Simulation summary

r2SCAN on r2SCAN+rVV10 geometries gives a free-standing ZrO2 slab (parent phase: tetragonal P42/nmc, orientation: (110), cation layers: 6) (indexed on a 3.6 × 3.6 × 5.2 Å cell, with 4 H2O taken up on each face per 26 Å² cell) (remark: the same calculation in r2SCAN+rVV10 missed its lab check; the bare film is only metastable) an energy change from the bare film (per H2O taken up, negative if favorable) of -1.204 eV.